Simulation summary

A thallium-on-germanium substitution (TlGe) in Ge4SiSe6 (Cc) was studied in the study of a defect (r2SCAN+rVV10, against HSE06's band edges), where its defect's formation energy in mid-gap, under the growth that favours it equals -0.63 eV.
Within the study of a defect (r2SCAN+rVV10, against HSE06's band edges, with one trapped carrier's self-interaction removed), the phosphorus interstitial (P_i) in HgCd3S4 (P-43m) is found to have a defect's formation energy in mid-gap, under the growth that favours it of 2.00 eV and an interstitial's formation energy in mid-gap, from its element of 1.82 eV.
Within the study of a defect (r2SCAN, against HSE06's band edges), the chlorine interstitial (Cl_i) in Ruddlesden-Popper SrLa2Al2O7 (I4/mmm) is found to have a defect's formation energy in mid-gap, under the growth that favours it of 4.63 eV and a mid-gap cost of interstitial Cl from its element of 2.75 eV.
V on Ge's site in Ag2GeS3 (Cmc21) was studied in the study of a defect (r2SCAN, against HSE06's band edges), where its defect's formation energy in mid-gap, under the growth that favours it equals 0.31 eV and its defect's formation energy in mid-gap on its cheapest site, under the growth that favours it equals 0.31 eV.
An iron-on-aluminum substitution (FeAl) in ZnAlAsSe (R3m) was studied in the study of a defect (r2SCAN, against HSE06's band edges), where its defect's formation energy in mid-gap, under the growth that favours it equals 0.99 eV.
A scandium-on-arsenic substitution (ScAs) in MgAs2 (I4122) was studied in the study of a defect (r2SCAN, against HSE06's band edges), where its defect's formation energy in mid-gap, under the growth that favours it equals 3.59 eV.
A bismuth-on-germanium substitution (BiGe) in Ag2MgGeSe4 (I-4) was studied in the study of a defect (r2SCAN+rVV10, against HSE06's band edges), where its defect's formation energy in mid-gap, under the growth that favours it equals 1.29 eV.
An aluminum-on-silicon substitution (AlSi) in Zn2SnSiP4 (I-4) was studied in the study of a defect (r2SCAN, against HSE06's band edges), where its defect's formation energy in mid-gap, under the growth that favours it equals -0.02 eV and its defect's formation energy in mid-gap on its cheapest site, under the growth that favours it equals -0.02 eV.
An indium-on-germanium substitution (InGe) in Ca2Ge7O16 (P-4b2) was studied in the study of a defect (r2SCAN, against HSE06's band edges, with one trapped carrier's self-interaction removed), where its defect's formation energy in mid-gap, under the growth that favours it equals 1.85 eV.
Within the study of a defect (r2SCAN, against HSE06's band edges, with one trapped carrier's self-interaction removed), a potassium-on-cadmium substitution (KCd) in Cd3BeO4 (Pmn21) is found to have a defect's formation energy in mid-gap, under the growth that favours it of 1.47 eV and a defect's formation energy in mid-gap on its cheapest site, under the growth that favours it of 1.47 eV.
Within the study of a defect (r2SCAN, against HSE06's band edges, with one trapped carrier's self-interaction removed), a zirconium-on-molybdenum substitution (ZrMo) in Y6MoO12 (R-3) is found to have a defect's formation energy in mid-gap, under the growth that favours it of 0.96 eV and a defect's formation energy in mid-gap on its cheapest site, under the growth that favours it of 0.96 eV.
Copper on the germanium site (CuGe) in Cu2GeS3 (Imm2) was studied in the study of a defect (r2SCAN, against HSE06's band edges), where its defect's formation energy in mid-gap, under the growth that favours it equals 0.97 eV.